First-principles data

Compound; System; Theory; Remark; Result
the reaction HCOOH* → CHOH* + O* on Mo(110) precovered with 7.1 CO per nm²; 1.12 nm² cell; harmonic transition-state theory on RPBE//rev-vdW-DF2; "the barrier may be far too high, as the top wasn't joined to the reactant; any barrier to entering the layer is left out; no saddle, as the path falls straight to the products"; log10 of the reaction probability per collision from the gas (300 °C, if the layer doesn't block it) -3.5
the reaction CH3CH2I* → CH3CHI* + H* on Ru(0001) precovered with 1.3 hfac per nm²; 1.59 nm² cell, hfac: hexafluoroacetylacetonate; harmonic transition-state theory on r2SCAN+rVV10//rev-vdW-DF2; "the same calculation in rev-vdW-DF2 missed its lab check on clean surfaces' barriers; any barrier to entering the layer is left out; only an estimate, as no saddle converged; further bonds break past the saddle"; log10 of the reaction probability per collision from the gas (300 °C, if the layer doesn't block it) 0.0
the reaction Rh(acac)(cod)* → Rh(acac)* + cod* on Rh(111) precovered with 11.4 Al per nm²; 1.57 nm² cell, acac: acetylacetonate, cod: 1,5-cyclooctadiene; harmonic transition-state theory on r2SCAN+rVV10//rev-vdW-DF2; "the same calculation in rev-vdW-DF2 missed its lab check on clean surfaces' barriers; the layer has a lower arrangement that the search missed; the barrier may be far too high, as the path may not begin at the reactant's lowest pose; the saddle has no imaginary mode on a rigid slab; the surface itself rearranges; the search may have missed a lower arrangement of the layer; the slab's lower magnetic state isn't used; may be too fast, as any rise to the separated fragments isn't counted"; log10 of the reaction probability per collision from the gas (300 °C) 0.0
the reaction HCOOH* → CHOH* + O* on Ir(111) precovered with 1.9 (EtCp) per nm²; 1.61 nm² cell; harmonic transition-state theory on rev-vdW-DF2; "this method missed its lab check on clean surfaces' barriers; any barrier to entering the layer is left out"; log10 of the reaction probability per collision from the gas (300 °C, if the layer doesn't block it) -6.6